First-principles data

rhombohedral Sc2HfRh4Zn (R-3m) was studied in DFT (r2SCAN), where its volume equals 15.8 Å3/atom.
Within DFT (r2SCAN), cubic Mg2HfO4 (Fd-3m) is found to have an asymmetry parameter η of the O EFG tensor of 0.00, an O NQCC (absolute value) of 0.327 MHz and a highest NQR transition frequency for O of 0.098 MHz.
tetragonal PaUS4 (I41/amd) was studied in DFT (r2SCAN), where its DOS(E_F) (with SOC) equals 0.70 per eV per atom.
Within DFT (r2SCAN), Cu5Ga (P-62m) is found to have an average QTAIM charge of Cu of -0.05 e and an average QTAIM charge of Ga of 0.25 e.
monoclinic Na4CuO3 (Cc) was studied in r2SCAN shifted to the HSE06 gap, where its refractive index n_c at 589 nm equals 1.67, its n (E ∥ b, λ = 589 nm) equals 1.75 and its n(589 nm) for E ⊥ bc equals 1.89.
Within DFT (r2SCAN), hexagonal CaLaPt4In2 (P-6m2) is found to have an average QTAIM charge of Ca of 1.41 e, an average QTAIM charge of La of 1.63 e, an average QTAIM charge of Pt of -1.08 e and an average QTAIM charge of In of 0.65 e.
CsKWS4 (P21/m) was studied in r2SCAN+SOC, where its spin-orbit-induced spin splitting in the valence band equals 0.00 meV, its valence-band spin-splitting coefficient α equals 0.00 eV Å, its conduction-electron spin splitting equals 0.00 meV and its conduction-band spin-splitting coefficient α equals 0.00 eV Å.
Within DFT (r2SCAN), tetragonal CaRuIrC2 (I-4m2) is found to have an unscreened free-electron (Drude) plasma energy of 3.87 eV, an unscreened plasma energy (minimum over polarisation directions) of 3.64 eV, a lowest bulk plasmon energy of 13.18 eV, an absorptance averaged over the solar spectrum in the opaque limit of 58 %, a luminous transmittance T_lum for a 10 nm thin film of 34 % and a width of the hyperbolic region of 0.00 eV.
orthorhombic BiPd3O6 (Cmmm) was studied in DFT (r2SCAN), where its bismuth 6s occupation number per atom equals 1.8, its Bi 6s-band center vs. E_F (occupied states) equals -9.55 eV, its bismuth 6p occupation number per atom equals 1.3, its Bi 6p-band center vs. E_F (occupied states) equals -4.90 eV, its palladium 4d occupation number per atom equals 8.2 and its Pd 4d-band center vs. E_F (occupied states) equals -3.65 eV.
Within r2SCAN+rVV10, triclinic C13H17ClN2O (P-1) is found to have an energy above the ground-state hull of 158 meV atom⁻¹, an atomisation energy per atom of 4.70 eV atom⁻¹ and a theoretical density of 1.39 g/cm³.
Within r2SCAN+rVV10, monoclinic SrSbAs (P21/m) (remark: metallic, and in good metals electrons carry most of the heat) is found to have a bulk-to-shear modulus ratio of 1.64, a longitudinal sound velocity v_L of 3.74 km/s, a transverse elastic wave velocity v_t of 2.17 km/s, a mean sound speed of 2.41 km/s, a Debye temperature θ_D of 234 K and a κ_L,min of 0.48 W/mK.
Within DFT (r2SCAN), cubic FrOs2O6 (Fd-3m) is found to have a DOS(E_F) (with SOC) of 0.34 per eV per atom.
Within r2SCAN shifted to the HSE06 gap, orthorhombic Gd3GaS6 (Cmc21) is found to have a RI at 589 nm (along a) of 2.59, a n (E ∥ b, λ = 589 nm) of 2.54 and a refractive index n_c at 589 nm of 2.60.
Within DFT (r2SCAN), orthorhombic Hf3NbB4 (Amm2) is found to have a real part of the dielectric function at 633 nm of 6.2 and an ε_2 at 633 nm of 19.
Within DFT (r2SCAN), monoclinic La3Pd4Zn7 (C2/m) is found to have a Fermi-level density of states of 0.52 per eV per atom.
V5Mo6Al (Cmmm) was studied in DFT (r2SCAN), where its Fermi-level density of states equals 0.81 per eV per atom.